Simulation summary

According to HSE06 on r²SCAN geometries, InGaZnO4 (R3m) with Ce on 11.1% of the In sites (1.4×10²¹ cm⁻³) (crystal with Ga and Zn in separate layers, periodic array of neutral dopants, at the undoped r2SCAN lattice, no spin-orbit coupling) (remark: not checked against measurements) has a theoretical mean energy of the majority-spin Ce f level in the gap (above the valence band edge) of 3.03 eV, a theoretical bottom of the majority-spin Ce f level in the gap (above the valence band edge) of 3.03 eV, a theoretical top of the majority-spin Ce f level in the gap (above the valence band edge) of 3.03 eV, a filling of the majority-spin Ce f level in the gap of 100 % and a share on Ce of the majority-spin Ce f level in the gap of 99 %.